Crystal & Symmetry & Case & Method & Remark & Surface energy [J/m2] \\
\hline
Ba1 Si2(10-11) & P6/mmm & 17.3 Å film & PBEsol & doubtful: the reference from which the result counts may be unsound & 0.5 \\
Al1 Mg3 Pt2 Y3(10-10) & P-62m & 12.9 Å film & HISS+SOC & doubtful: it includes the strain energy of another functional's geometry & 1.3 \\
ScInAl & P-6m2 & (11-20) surface, 7.0 Å film & r²SCAN+D3(BJ) & - & 1.2 \\
Al1 F6 Na1 Tl2(110) & Fm-3m & 8.8 Å film & HSE06 & - & 0.3 \\
Al1 Nb5(010) & Cmmm & 13.6 Å film & PBEsol & - & 2.7 \\
Hf1 Pt1 Ru1 Si2(100) & I-4m2 & 5.9 Å film & HSE06 & doubtful: it includes the strain energy of another functional's geometry & 2.3 \\
Br3 Ni1 Rb1(10-10) & P63/mmc & 6.3 Å film & r²SCAN+rVV10 & not the ground state & 0.2 \\
Cd3 S1 Te2(010) & Imm2 & 13.3 Å film & SCAN & doubtful: it includes the strain energy of another functional's geometry & 0.3 \\
K1 N1 O2(010) & P21/c & 9.5 Å film & r2SCAN & - & 0.2 \\
Ag3 P1 Se4(100) & Pmn21 & 7.8 Å film & rVV10 & doubtful: it includes the strain energy of another functional's geometry & 0.4 \\
CdSiP2 chalcopyrite(110) & - & 6.0 Å film & HSE06 & - & 0.8 \\
Mg2Cd3STe4 & Imm2 & (100) surface, 4.5 Å film & PBEsol & - & 0.3 \\
As1 Bi1 In2(110) & I-42d & 6.9 Å film & PBEsol+D3 & doubtful: it includes the strain energy of another functional's geometry & 0.6 \\
Cu1 Ni5(11-20) & P-6m2 & 3.7 Å film & PET-OMat-S (machine-learned potential) & - & 2.3 \\
Nb1 Pd2(100) & I4/mmm & 8.4 Å film & HSE06 & doubtful: it includes the strain energy of another functional's geometry & 2.5 \\
Ga4 Mn3(0001) & R-3m & 6.5 Å film & HSE06 & doubtful: it includes the strain energy of another functional's geometry & 0.8 \\
La2 Pd1 Pt1(11-20) & R-3m & 6.3 Å film & r2SCAN & - & 1.1 \\
Cd1 F6 Hf1(001) & Fm-3m & 8.4 Å film & PET-OMAD-S+D3(BJ) (machine-learned potential) & - & 0.3 \\
Ni5 Sc4 Zr1(110) & P4/mmm & 6.6 Å film & r2SCAN & - & 1.5 \\
ScCuSe2 & P3m1 & (11-20) surface, 15.5 Å film & rMS-RPBEl & doubtful: it includes the strain energy of another functional's geometry & 0.4 \\
Ga4 Sc1 V2(101) & I4/mmm & 16.0 Å film & HSE06 & doubtful: it includes the strain energy of another functional's geometry & 1.7 \\
Ca1 Rh1 Sb2(101) & P4/nmm & 7.9 Å film & PET-OMat-S (machine-learned potential) & - & 0.5 \\
Ag2 K1 Rb1 Te2(11-20) & P-3m1 & 7.1 Å film & MACE-MPA-0 (machine-learned potential) & - & 0.3 \\
Mo5 Nb1 W6(001) & Immm & 6.7 Å film & HSE06 & doubtful: it includes the strain energy of another functional's geometry & 3.7 \\
La1 Mg1 N1 O1(100) & Pca21 & 14.2 Å film & AM05 & doubtful: it includes the strain energy of another functional's geometry & 0.9 \\
Al2 In1 P1 Sb2(11-20) & P3m1 & 10.7 Å film & PET-MAD-S 1.6 (machine-learned potential) & - & 0.5 \\
Al1 B1 Ta1(100) & Cmcm & 9.9 Å film & HSE06 & doubtful: it includes the strain energy of another functional's geometry & 3.2 \\
Mo4 Ta1 W5(110) & P4/mmm & 4.5 Å film & EAM (force field) & - & 2.3 \\
Cu6 Fe1 Pd5(001) & Immm & 5.7 Å film & GAM & doubtful: it includes the strain energy of another functional's geometry & 1.2 \\
VNiGe & P21/m & (010) surface, 10.1 Å film & MACE-MPA-0 (machine-learned potential) & - & 2.0 \\
Mg2 Ru1 Sn1(11-20) & P63/mmc & 9.1 Å film & HSE06 & doubtful: it includes the strain energy of another functional's geometry & 1.1 \\
MoRuAl & I4mm & (110) surface, 4.2 Å film & HSE06 & doubtful: it includes the strain energy of another functional's geometry & 2.7 \\